Computed values

Q: What does HSE06+D3(BJ) give for the (V_O + F) complex near the interface of an amorphous Al₂O₃ layer on SnO(001) (1.1 Å into the amorphous Al2O3 from interface 1) (remark: one site in one model; shallow levels aren't counted)?
A: The stable charge across the gap of SnO is 1 e.